In2Si in No. 140 was studied in GGA-PBEsol, where its K_0 equals 56 GPa.

Within LAK, InZn2Hf3 in No. 123 is found to have a formation energy of -0.13 eV/atom.

NiCo3 in Pm-3m was studied in DFT-LDA, where its formation energy equals 0.01 eV/atom.

magnesium ditantalate in No. 136 (-1.6% [110] uniaxial strain) was studied in MACE-MPA-0+D3(BJ) (machine-learned potential), where its softest optical mode frequency at q = 0 (negative if unstable) equals 32.34 1/cm.

Within r2SCAN+D3(BJ)-ATM, Sr4B2O6BrCl in P3m1 (remark: without LO-TO splitting) is found to have a top zone-centre optical mode of 1259 1/cm.

Within r2SCAN+D3(BJ), Sn2ZrHfS8 in No. 8 is found to have a ρ_calc of 4.610 g/cc, a mean nearest-neighbour distance of 2.556 Å, an a-axis lattice constant of 24.60 Å, a b-axis length of 3.656 Å, a c of 6.331 Å and a β (conventional cell) of 104.9 degrees.

Within HISS, CuIrMg4 in No. 97 (under 10 GPa pressure) is found to have an electronic DOS in a window of about ±0.2 eV centered on the Fermi energy of 0.117 states/eV per atom.

Within HSE, NbTaZr2O8F2 in No. 3 (+0.75% (001) biaxial strain) is found to have a maximum distance from Zr to its first-shell neighbors of 2.390 Å and a lattice strain Δd/d_0 of the (001) planes of -0.561 %.

Within HISS, ScLa2 in No. 63 (remark: doubtful: it relaxed to a cell whose proportions differ from the given one's by over 8%) is found to have an electronic DOS in a window of about ±0.4 eV centered on the Fermi energy of 1.243 states/eV per atom.

Within GGA-PBEsol, AuYSi in No. 189 (remark: doubtful) is found to have an ab-plane electron-phonon resistivity at room temperature of 156.2 uOhm cm, a phonon resistivity ρ_ph parallel to c at room temperature of 55.02 uOhm cm, an electron-phonon coupling parameter of 0.228 and an electron mean free path at room temperature of 6.710 nm.

B2NP in No. 26 (+1.2% (001) biaxial strain) was studied in GGA-PBEsol, where its strain energy per atom equals 4.566 meV atom⁻¹ and its mean biaxial stress (tension positive) equals 7.178 GPa.

GaYZnSe2STe in No. 1 (constrained to the ZnInGaSe2STe lattice) was studied in HSE, where its computed min. direct gap equals 2.865 eV.